Computed values

Rb2ZrS2F2 (C2/m) was studied in HSE06, where its calculated minimum direct band gap equals 2.73 eV.

Within Boltzmann equation in PET-MAD, on a structure that the potential relaxed and DFT didn't, KCu2VS4 (Ama2, No. 40) (temperature: 300) is found to have a wave-like tunneling fraction of κ_L at 300 K from the Boltzmann transport equation with a machine learning potential of 24 %, a four-phonon scattering fraction for heat-carrying phonons at 300 K (BTE, MLIP) of 21 % and a phonon MFP at 50% of cumulative κ_L at 300 K from the Boltzmann transport equation with an MLIP of 5.2 nm.